[TM] CuAsO4 (110) in I4_1md, #109, slab thickness = 9.0 Å: electron affinity = 7.30 eV
[HSE03] BeZnS2, (11-20) film, about 7 Å thick ({110} on the underlying cubic axes), with O for the outermost S: electron affinity = 2.93 eV